Computed values

compound	space group	system	functional	remark	log₁₀[Φ/(atoms m⁻¹ s⁻¹)] at 100 °C	log₁₀[Φ/(atoms m⁻¹ s⁻¹)] at 400 °C	log₁₀[Φ/(atoms m⁻¹ s⁻¹)] at 800 °C
cubic nickel monoaluminide	Pm-3m, no. 221	Br_{i} diffusion, HBr and H2 partial pressures of 1 bar each, dilute-solution approximation, compound formation neglected	RPBE + harmonic transition-state theory on rescaled r2SCAN geometries and vibrations	not checked against measurements; the small cell strains the interstitial, raising its energy; the small cell strains the saddle, raising its energy	-92.5	-43.7	-21.0
cubic scandium trialuminide	Pm-3m, no. 221	Cl_{i} diffusion, HCl and H2 partial pressures of 1 bar each, dilute-solution approximation, compound formation neglected	PBEsol + harmonic transition-state theory on rescaled r2SCAN geometries and vibrations	not checked against measurements	-42.3	-15.6	-3.1
orthorhombic titanium disilicide	Fddd, no. 70	S_{i} diffusion, between jumps S replaces a lattice Si and forces it out, transport along [001], where it is fastest, lattice parameters a, b, c in increasing order, exposed to S2 at 1 bar, extrapolated from the dilute regime ignoring compound formation	r2SCAN+rVV10 + harmonic transition-state theory on rescaled r2SCAN geometries and vibrations	not checked against measurements	-19.7	-3.0	4.8
cubic cobalt monosilicide	P2_13, no. 198	F_{i} diffusion, exposed to F2 at 1 bar, extrapolated from infinite dilution, ignoring compound formation	PBEsol + harmonic transition-state theory on rescaled r2SCAN geometries and vibrations	not checked against measurements	-27.9	-7.4	2.3